Calculated properties

r²SCAN predicts that MgZrPdCu (F-43m, #216) has an average Mg Bader charge of 1.56 e, an average Zr Bader charge of 1.53 e, an average Pd Bader charge of -1.92 e and an average Cu Bader charge of -1.18 e. r²SCAN gives Sc4O5 (I4/m, #87) an average Sc Bader charge of 1.84 e and an average O Bader charge of -1.47 e. r²SCAN predicts that Mn3RhAl4 (P2/m) has an average Mn Bader charge of -0.61 e, an average Rh Bader charge of -2.53 e and an average Al Bader charge of 1.09 e. r²SCAN predicts that MgZr6Zn23 (Fm-3m, #225) has an average Mg Bader charge of 1.55 e, an average Zr Bader charge of 1.39 e and an average Zn Bader charge of -0.43 e. r²SCAN predicts that Sr4Ag3Ga (Pmm2, #25) has an average Sr Bader charge of 1.28 e, an average Ag Bader charge of -1.28 e and an average Ga Bader charge of -1.26 e. r²SCAN gives BaSr3Au3 (Cmcm, #63) an average Ba Bader charge of 0.99 e, an average Sr Bader charge of 1.23 e and an average Au Bader charge of -1.56 e. r2SCAN+rVV10 predicts that La8P3Se4S (R-3m, #166) has an average La Bader charge of 1.61 e, an average P Bader charge of -1.88 e, an average Se Bader charge of -1.44 e and an average S Bader charge of -1.54 e. r²SCAN gives Nb2VPd (P4/mmm, #123) an average Nb Bader charge of 0.43 e, an average V Bader charge of 0.26 e and an average Pd Bader charge of -1.11 e. r²SCAN gives YZr2Zn9 (R-3m, #166) an average Y Bader charge of 1.61 e, an average Zr Bader charge of 1.20 e and an average Zn Bader charge of -0.45 e. r²SCAN gives Sc5RhZn4 (P4/mmm, #123) an average Sc Bader charge of 1.48 e, an average Rh Bader charge of -1.83 e and an average Zn Bader charge of -1.39 e. r²SCAN gives Nb2V4C3S3 (C2/c, #15) an average Nb Bader charge of 1.64 e, an average V Bader charge of 1.42 e, an average C Bader charge of -1.82 e and an average S Bader charge of -1.18 e. r²SCAN gives ScZr2NiCu2In3 (Amm2) an average Sc Bader charge of 1.54 e, an average Zr Bader charge of 1.42 e, an average Ni Bader charge of -0.91 e, an average Cu Bader charge of -1.18 e and an average In Bader charge of -0.37 e.